First-principles data

1. oxidation of the Si–Sn bond in the SiGeSn cluster model SiH₃-SnH₃ by H₂O₂ in aqueous solution, 3 further explicit waters, etchant at 1 mol/L, multistep oxidation: r²SCAN-D4/SMD//B3LYP-D4 (remark: this method missed its lab check) Gibbs energy barrier at 25 °C (largest rise from the reactants or any minimum reached first) 88.0 kJ/mol, log10 of the Eyring rate per bond in s⁻¹ (25 °C, 1 mol/L of etchant) -2.6
2. SiF₄ on Si-terminated NiSi₂(111): RPBE//rev-vdW-DF2 (remark: the same calculation in rev-vdW-DF2 missed its lab check) adsorption energy (negative if bound) 0.08 eV, formation energy (against HF(g), SiH4(g) and H2(g)) -4.55 eV